DFT results

crystal, space group, functional, result
NbPd9In2, P4/mmm, r²SCAN, "electrons per atom (filled shells, In 5p) 1.9; band centre from the Fermi level (filled shells, In 5p) -3.66 eV"
AsP2Sb3Th6, C2/m, r2SCAN+rVV10, energy of formation -1.40 eV/atom
As2K4MnS8, P2/c, r2SCAN+rVV10, "electrons per atom (filled shells, As 4p) 2.8; electrons per atom (filled shells, S 3p) 4.8; band centre from the valence band top (filled shells, S 3p) -2.34 eV"
LiSbPo2, C2/c, r2SCAN+rVV10, nearest neighbours (Sb–Po) 2.97 Å; nearest neighbours (Li–Po) 3.09 Å
K3O4Pa, Cmmm, r²SCAN, energy above hull 27 meV/atom; cohesive energy 5.20 eV/atom; density 4.71 g/cm³; formation energy with spin-orbit coupling -2.675 eV/atom
BSn6Ti10, P-31m, r²SCAN, elastic constant (C11) 226 GPa; elastic constant (C12) 89.2 GPa; elastic constant (C13) 57.2 GPa; elastic constant (C33) 199 GPa; elastic constant (C44) 68.0 GPa; elastic constant (C15) 19.4 GPa
Fe5Pt, Cmmm, r²SCAN, bulk modulus 195 GPa
CaLaSe4Y2, P2/m, r2SCAN+rVV10, shear modulus 42.0 GPa; Young's modulus 106 GPa; Poisson ratio 0.26; density 5.55 g/cm³; hydrostatic bulk modulus 75.1 GPa; universal anisotropy index 1.9
CaMgSnAs2, Cmc21, r2SCAN+rVV10 shifted to the HSE06 gap, computed onset above band gap 0.17 eV; onset of direct absorption at 10 per μm 2.17 eV; direct absorption at 589 nm 9.3 per μm; efficiency of an ideal solar cell 0.5 μm thick by direct absorption 28.1 %
CuPt3Rh, P21/m, r²SCAN, mean spins with what they induce (Rh) 1.07 μB
Pr2Pt3Si5, Ibam, r²SCAN, colour CIELAB (L*) 74; colour CIELAB (a*) 2; colour CIELAB (b*) 0.00; colour CIELAB (C*) 2
Sc2Ga3Al3, Pmmm, r²SCAN, unscreened plasma energy of free electrons 5.89 eV; least unscreened plasma energy over polarisations 5.71 eV; lowest plasmon 15.09 eV; sunlight absorbed by an opaque piece 38 %; daylight through a 10 nm film 9 %; width of hyperbolic range 0.00 eV
As3Ti3V2, P63/mcm, r²SCAN, states at the Fermi level per eV per atom of its element (Ti 3d) 1.09; states at the Fermi level per eV per atom of its element (V 3d) 0.75; states at the Fermi level per eV per atom of its element (As 4s) 0.009; states at the Fermi level per eV per atom of its element (As 4p) 0.082
Mg5PtAu4, P4/mmm, r²SCAN, plasma frequency 7.85 eV; rms Fermi velocity 12.1 ×10⁵ m/s; resistivity times mean free path 10.0 ×10⁻¹⁶ Ω m²; lowest plasma frequency 7.48 eV; highest plasma frequency 8.02 eV; resistivity times mean free path along best axis 9.44 ×10⁻¹⁶ Ω m²
Cu4MnSc, F-43m, r2SCAN with spin–orbit coupling, spin magnetisation 0.63 T
B2Na2O7U, C2/c, r²SCAN, volume 12.4 Å³/atom